Simulation summary

GGA-PBEsol gives Hf_i^× in hafnium zirconium tantalum sulfide (HfZrTaS6) [P312, trigonal] (27-atom supercell) a density of electronic states g(E) within roughly 0.4 eV on either side of the Fermi level of 0.395 states/eV per atom.
r2SCAN+SOC predicts that ScRuGa intermetallic [P-62m, hexagonal] has a density of electronic states g(E) within roughly 0.4 eV on either side of the Fermi level of 0.498 states/eV per atom.
r²SCAN gives Ag substituting for Li in LiIrSn4 [Fmmm] (1 in 4) a density of electronic states g(E) within roughly 0.4 eV on either side of the Fermi level of 0.220 states/eV per atom.
r²SCAN predicts that Cl_Se in Cd3S2Se [Fdd2, orthorhombic] (1/4 substitution) has a ΔE_sub of 0.59 eV.
rev-vdW-DF2 predicts that Sb_Te (next to 2 Cd and 2 Zn) in Cd2Zn2SeTe3 [P-4m2, tetragonal] (1/12 substitution) (remark: doubtful: it includes the strain energy of another functional's geometry) has a ΔE_sub of 1.35 eV.
vdW-DF3-opt1 gives Ga_In (site 2 of 2) in In2Al3PAs4 [R3m, rhombohedral] (1/8 substitution) a calculated maximum gap around the Fermi energy of 0.529 eV and a calculated highest occupied to lowest unoccupied eigenvalue gap of 0.529 eV.
r²SCAN gives Va_V^× in hafnium zirconium vanadium nitride (Hf3Zr2VN6) [P4mm, tetragonal] (48-atom supercell) (remark: not the ground state) a mean outward NN displacement Δr around the defect of 0.129 Å and a largest displacement of a host atom of 0.150 Å.
optB88-vdW gives a (100)-oriented Ga4AlN3P2 surface [C2, monoclinic] (7.7 Å slab) (remark: doubtful: the cells may differ in a second way, such as a distortion that only some of them made, so their differences needn't come from the stated change) an EA of 4.86 eV.